{"formula": "pristine GaAs (110) facet", "case": "Cl atom (bonded to Ga of the surface) of reacted Cl2 (split into Cl (on As) and Cl (on Ga)), surface coverage 0.74 nm⁻²", "xc": "r²SCAN ΔSCF on r²SCAN+rVV10 geometries", "remark": "its lab check passed, but had no case like this; other products may be lower", "core-level Cl 2p3/2 binding energy (from the vacuum level of the adsorbate-free surface, calibrated to one measured line) [eV]": 202.88}